When the reaction HfCl4 → HfCl3* + Cl* at a full inhibitor layer of 1,3-diisopropylimidazol-2-ylidene (bound by IiPr → C9H15N2* + ½ H2; 1.3 per nm²) on bare W(110) (1.48 nm² cell, gas at 10 Pa) is calculated with transition-state theory on rev-vdW-DF2//r2SCAN+rVV10 (remark: not checked against measurements; with estimated vibrations), the Arrhenius activation energy of the reaction from the adsorbed state at 250 °C is 0.07 eV, the base-10 logarithm of the unimolecular rate constant from the adsorbed state in s⁻¹ at 250 °C is 12.5, the lg(k_rev/s⁻¹), T = 250 °C is 10.5 and the base-10 logarithm of the per-site forward rate in s⁻¹ at 250 °C, assuming no reverse reaction is 4.1.
When the reaction [C4H9O3P]H* + Mo(NtBu)2(NMe2)2 → [C4H9O3P]Mo(NtBu)2(NMe2)* + HNMe2 (Mo(NtBu)2(NMe2)2 = bis(tert-butylimido)bis(dimethylamido)molybdenum) at a full inhibitor layer of butylphosphonic acid (bound by BuPO3H2 + OH* → PC4H10O3* + H2O; 3.4 per nm²), less one molecule per cell, on amorphous SiO2 with 4.1 OH per nm² (1.45 nm² cell, gas at 10 Pa) is calculated with transition-state theory on rev-vdW-DF2//r2SCAN+rVV10 (remark: not checked against measurements; a lower path may exist; from a constrained structure, not a true saddle; one patch of a glass that a learned potential made; the slab has a lower form; the top may be a constrained point on the way into the layer; with estimated vibrations), the Arrhenius activation energy of the reaction from the adsorbed state at 250 °C is 0.46 eV, the base-10 logarithm of the unimolecular rate constant from the adsorbed state in s⁻¹ at 250 °C is 3.4 and the log10 of the reaction probability per impingement at T = 250 °C is -8.2.
We ran transition-state theory on HSE06-D3(BJ)//r2SCAN+rVV10 on the reaction O-H* + MoCl5 → O-MoCl4* + HCl on Cu2O(100) with 5.6 bridging OH/nm² (model of native copper oxide) (lateral cell area 1.43 nm², under 10 Pa of gas) (remark: r2SCAN+rVV10 missed its lab check on sticking probabilities; a lower path may exist; an electron probably moves on adsorption; includes a rearrangement of the surface; its electronic state is in doubt) and found that its Arrhenius activation energy of the reaction from the adsorbed state at 250 °C is 0.48 eV and its base-10 logarithm of the unimolecular rate constant from the adsorbed state in s⁻¹ at 250 °C is 8.9.
When the reaction Ru(EtCp)2 → C14H17Ru* + H* (by C-H scission; Ru(EtCp)2 = bis(ethylcyclopentadienyl)ruthenium) at a full inhibitor layer of benzotriazole (bound by benzotriazole → C6H5N3*; 1.9 per nm²), less one molecule per cell, on clean Ru(0001) surface (lateral cell area 1.57 nm², under 10 Pa of gas) is calculated with transition-state theory on optB88-vdW//r2SCAN+rVV10 (remark: not checked against measurements; with estimated vibrations), the Arrhenius activation energy of the reaction from the adsorbed state at 250 °C is 0.15 eV, the base-10 logarithm of the unimolecular rate constant from the adsorbed state in s⁻¹ at 250 °C is 11.6, the lg(k_rev/s⁻¹), T = 250 °C is 7.0 and the log10 of the reaction probability per impingement at T = 250 °C is 0.0.
We ran transition-state theory on optB88-vdW//r2SCAN+rVV10 on the reaction O-H* + MoOCl4 → O-MoOCl3* + HCl at a full inhibitor layer of acetic acid (bound by AcOH + OH* → C2H3O2* + H2O; 5.4 per nm²) on amorphous Al2O3 surface with an OH density of 7.2 nm⁻² (lateral cell area 1.11 nm², under 10 Pa of gas) (remark: not checked against measurements; one patch of a glass that a learned potential made; the reference layer relaxed to a lower form; the slab has a lower form; with estimated vibrations) and found that its Arrhenius activation energy of the reaction from the adsorbed state at 400 °C is 2.88 eV, its base-10 logarithm of the unimolecular rate constant from the adsorbed state in s⁻¹ at 400 °C is -8.4, its lg(k_rev/s⁻¹), T = 400 °C is 2.1, its Arrhenius desorption energy E_des of the gaseous product, T = 400 °C is 0.26 eV, its log10 of the rate coefficient for desorption of the gaseous product in s⁻¹ at 400 °C is 12.3 and its log10 of the reaction probability per impingement at T = 400 °C is -18.8.
We ran transition-state theory on ωB97M-V//r2SCAN+rVV10 on the reaction NH2* + OctPO3H2 → C8H18O3P* + NH3 (OctPO3H2 = octylphosphonic acid) on a-Si3N4 with 4.3 NH2/nm² and 4.3 NH/nm² (lateral cell area 2.33 nm², under 10 Pa of gas) (remark: r2SCAN+rVV10 missed its lab check on sticking probabilities; its edge-sharing tetrahedra may be unusually reactive; one patch of a glass that a learned potential made; the slab has a lower form; with estimated vibrations) and found that its Arrhenius activation energy of the reaction from the adsorbed state at 250 °C is 0.62 eV, its base-10 logarithm of the unimolecular rate constant from the adsorbed state in s⁻¹ at 250 °C is 7.9 and its log10 of the reaction probability per impingement at T = 250 °C is 0.0.
When the reaction Hf(NMe2)4 → HfC8H24N4(H2)* (in which the surface's O-H bond parts, with what it took from the surface in brackets; Hf(NMe2)4 = tetrakis(dimethylamido)hafnium) at a full inhibitor layer of (dimethylamino)trimethylsilane (bound by SiMe3(NMe2) + H* → SiC3H9* + C2H7N; 2.7 per nm²), less one molecule per cell, on amorphous WO3 slab with a surface OH density of 4.1 per nm², modeling the native oxide on tungsten (lateral cell area 1.46 nm², under 10 Pa of gas) is calculated with transition-state theory on optB88-vdW//r2SCAN+rVV10 (remark: not checked against measurements; an unconfirmed saddle; one patch of a glass that a learned potential made; with estimated vibrations), the Arrhenius activation energy of the reaction from the adsorbed state at 250 °C is 1.25 eV, the base-10 logarithm of the unimolecular rate constant from the adsorbed state in s⁻¹ at 250 °C is -2.5, the lg(k_rev/s⁻¹), T = 250 °C is 4.3 and the base-10 logarithm of the per-site forward rate in s⁻¹ at 250 °C, assuming no reverse reaction is -8.6.
When the reaction C5HF6O2* + H2 → Hhfac + H* at a full inhibitor layer of hexafluoroacetylacetone (enol) (bound by Hhfac → C5HO2F6* + ½ H2; 2.6 per nm²) on clean Mo(110) surface (lateral cell area 1.54 nm², under 10 Pa of gas) is calculated with transition-state theory on rev-vdW-DF2//r2SCAN+rVV10 (remark: r2SCAN+rVV10 missed its lab check on layers' densities and losses), the Arrhenius activation energy of the reaction from the adsorbed state at 250 °C is 1.24 eV, the base-10 logarithm of the unimolecular rate constant from the adsorbed state in s⁻¹ at 250 °C is 0.4, the lg(k_rev/s⁻¹), T = 250 °C is 5.1, the Arrhenius desorption energy E_des of the gaseous product, T = 250 °C is 2.54 eV, the log10 of the rate coefficient for desorption of the gaseous product in s⁻¹ at 250 °C is -3.5 and the log10 of the reaction probability per impingement at T = 250 °C is -20.7.
We ran transition-state theory on optB88-vdW//r2SCAN+rVV10 on the reaction HfCl4 → HfCl3* + Cl* at a full inhibitor layer of HCOOH (bound by HCOOH + OH* → CHO2* + H2O; 6.7 per nm²), less one molecule per cell, on amorphous HfO2 surface with an OH density of 6.7 nm⁻² (lateral cell area 1.19 nm², under 10 Pa of gas) (remark: not checked against measurements; from a constrained structure, not a true saddle; one patch of a glass that a learned potential made; with estimated vibrations) and found that its Arrhenius activation energy of the reaction from the adsorbed state at 250 °C is 1.13 eV, its base-10 logarithm of the unimolecular rate constant from the adsorbed state in s⁻¹ at 250 °C is 1.9 and its base-10 logarithm of the per-site forward rate in s⁻¹ at 250 °C, assuming no reverse reaction is -0.1.
When the reaction Ru(dmbd)(CO)3 → Ru(dmbd)(CO)2* + CO* (Ru(dmbd)(CO)3 = tricarbonyl(2,3-dimethylbutadiene)ruthenium) at a full inhibitor layer of aniline (bound by aniline → C6H6N* + ½ H2; 4.5 per nm²) on bare TiN(100) (1.78 nm² cell, gas at 10 Pa) is calculated with transition-state theory on r2SCAN+rVV10 (remark: not checked against measurements; from a constrained structure, not a true saddle; its electronic state is in doubt; the inhibitors move aside, over an unknown barrier; with estimated vibrations), the Arrhenius activation energy of the reaction from the adsorbed state at 250 °C is 3.76 eV, the log10 of the first-order pre-exponential factor for reaction of the adsorbed species in s⁻¹ at 250 °C is 11.8, the base-10 logarithm of the unimolecular rate constant from the adsorbed state in s⁻¹ at 250 °C is -24.4 and the log10 of the reaction probability per impingement at T = 250 °C is -39.7.
We ran transition-state theory on optB88-vdW//r2SCAN+rVV10 on the reaction O-H* + HfCl4 → O-HfCl3* + HCl at a full inhibitor layer of butanethiol (bound by BuSH + OH* → C4H9S* + H2O; 5.2 per nm²), less one molecule per cell, on amorphous InGaZnO4 surface with an OH density of 6.9 nm⁻² (lateral cell area 1.16 nm², under 10 Pa of gas) (remark: not checked against measurements; from a constrained structure, not a true saddle; one patch of a glass that a learned potential made; the slab has a lower form; the true top may be higher; with estimated vibrations) and found that its Arrhenius activation energy of the reaction from the adsorbed state at 250 °C is 0.71 eV, its base-10 logarithm of the unimolecular rate constant from the adsorbed state in s⁻¹ at 250 °C is 6.3 and its log10 of the reaction probability per impingement at T = 250 °C is -3.5.
We ran transition-state theory on optB88-vdW//r2SCAN+rVV10 on the reaction Hf(NO3)4 → HfN4O12* (with its ring open) at a full inhibitor layer of butanethiol (bound by BuSH → C4H9S* + ½ H2; 6.1 per nm²), less one molecule per cell, on bare Cu(111) (1.48 nm² cell, gas at 10 Pa) (remark: not checked against measurements; from a constrained structure, not a true saddle; the adsorbed precursor is ionized, so this holds only at about one per cell; the inhibitors move aside, over an unknown barrier; the top may be a constrained point on the way into the layer; with estimated vibrations) and found that its Arrhenius activation energy of the reaction from the adsorbed state at 250 °C is 2.25 eV and its base-10 logarithm of the unimolecular rate constant from the adsorbed state in s⁻¹ at 250 °C is -8.3.
When the reaction Cl* + SiH4 → H* + SiH3Cl on Si(100)-(2×1) with Cl-Si-Si-Cl surface dimers (one Cl per dimer atom) (lateral cell area 1.18 nm², under 10 Pa of gas) is calculated with transition-state theory on ωB97M-V//r2SCAN+rVV10 (remark: r2SCAN+rVV10 missed its lab check on sticking probabilities), the Arrhenius activation energy of the reaction from the adsorbed state at 250 °C is 1.63 eV, the base-10 logarithm of the unimolecular rate constant from the adsorbed state in s⁻¹ at 250 °C is -5.2, the lg(k_rev/s⁻¹), T = 250 °C is -2.6 and the log10 of the reaction probability per impingement at T = 250 °C is -17.9.
We ran transition-state theory on optB88-vdW//r2SCAN+rVV10 on the reaction OH* + BuSH → SBu* + H2O (BuSH = butanethiol) on amorphous Ta2O5 surface with an OH density of 4.7 nm⁻² (lateral cell area 1.27 nm², under 10 Pa of gas) (remark: r2SCAN+rVV10 missed its lab check on sticking probabilities; a lower path may exist; one patch of a glass that a learned potential made; the slab has a lower form) and found that its Arrhenius activation energy of the reaction from the adsorbed state at 250 °C is 1.10 eV, its base-10 logarithm of the unimolecular rate constant from the adsorbed state in s⁻¹ at 250 °C is 1.7, its lg(k_rev/s⁻¹), T = 250 °C is 6.9 and its log10 of the reaction probability per impingement at T = 250 °C is -4.1.
When the reaction MoOF5* + H2 → MoHOF4* + HF on amorphous TiO2 with 4.1 OH per nm², carrying the product of O-H* + MoF6 → O-MoF5* + HF (with that O pulled off the surface in the product's settled form) (1.46 nm² cell, gas at 10 Pa) is calculated with transition-state theory on rev-vdW-DF2//r2SCAN+rVV10 (remark: not checked against measurements; one patch of a glass that a learned potential made; the adsorbed and transition states count from slightly different forms of the surface; the precursor's own reaction is doubtful; the reference surface relaxed to a lower form; the surface rearranged as it relaxed), the Arrhenius activation energy of the reaction from the adsorbed state at 250 °C is 1.50 eV and the base-10 logarithm of the unimolecular rate constant from the adsorbed state in s⁻¹ at 250 °C is -5.2.
When the reaction [C6H6N]* + HfCl4 → Cl* + [C6H6N]HfCl3 at a full inhibitor layer of aniline (bound by aniline + OH* → C6H6N* + H2O; 3.8 per nm²) on native-oxide model for ruthenium consisting of a disordered RuO2 layer on Ru(0001) with 3.8 OH per square nanometre (lateral cell area 1.57 nm², under 10 Pa of gas) is calculated with transition-state theory on optB88-vdW//r2SCAN+rVV10 (remark: not checked against measurements; from a constrained structure, not a true saddle; its electronic state is in doubt; one patch of a glass that a learned potential made; the products lie above the transition state; with estimated vibrations), the Arrhenius activation energy of the reaction from the adsorbed state at 250 °C is 0.98 eV, the base-10 logarithm of the unimolecular rate constant from the adsorbed state in s⁻¹ at 250 °C is 3.7 and the log10 of the reaction probability per impingement at T = 250 °C is -10.3.
When the reaction MoCl4* + H2 → MoHCl3* + HCl on hydroxylated monoclinic ZrO2(-111), with 4.5 bridging OH per nm², carrying the product of MoCl5 → MoCl4* + Cl* (lateral cell area 1.33 nm², under 10 Pa of gas) is calculated with transition-state theory on r2SCAN+rVV10 (remark: not checked against measurements; an unconfirmed saddle; the precursor's own reaction is doubtful; the reference surface relaxed to a lower form; with estimated vibrations), the Arrhenius activation energy of the reaction from the adsorbed state at 250 °C is 1.42 eV, the log10 of the first-order pre-exponential factor for reaction of the adsorbed species in s⁻¹ at 250 °C is 12.4, the base-10 logarithm of the unimolecular rate constant from the adsorbed state in s⁻¹ at 250 °C is -1.3 and the log10 of the reaction probability per impingement at T = 250 °C is -16.0.